compound; symmetry; theory; lowest zone-center optical phonon frequency (negative if imaginary) [1/cm]
Ta3C2; R3m; PBE; 91.44